Formula & Space group & Theory & Remark & Volume [Å³ per atom] \\
\hline
Sc$_3$Zn$_4$Si$_2$ & P-62m & MACE-MPA-0 (machine-learned potential) & - & 16.7 \\
Zr$_2$Sn & Pnma & PET-MAD-S 1.6 (machine-learned potential) & - & 22.4 \\
Ba$_2$Na$_2$SeSF$_2$ & Imma & PBEsol & - & 22.8 \\
Sn5SiC2 & Pm & PET-OMat-S (machine-learned potential) & - & 25.0 \\
AgSn$_5$Sb$_4$ & I4/mmm & PBEsol & - & 27.2 \\
NiAuSn$_3$ & P2$_1$/c & r2SCAN+rVV10 & - & 20.4 \\
YRh$_2$B$_2$C & I4/mmm & r2SCAN & - & 12.2 \\
In3Sn & I4/mmm & MACE-MPA-0 (machine-learned potential) & doubtful: it relaxed to a cell whose proportions differ from the given one's by over 8% & 27.3 \\
SrYAu$_2$Zn$_2$ & P-3m1 & PBEsol & - & 22.2 \\
W$_2$CoPt$_5$ & Amm2 & MACE-MPA-0 (machine-learned potential) & - & 14.9 \\
CoNi$_3$ & R-3m & MEAM (force field) & - & 11.0 \\
Co$_3$Cu$_4$ & R3m & r2SCAN & - & 11.2 \\
ZrSeS & Imma & HSE06 & - & 25.0 \\
KNi$_2$Sb$_2$P$_2$ & Immm & MACE-MPA-0 (machine-learned potential) & - & 23.0 \\
Mg2Y3 & P4/mmm & r2SCAN & - & 29.0 \\
AlGa2B3N6 & P31m & LAK & - & 8.7 \\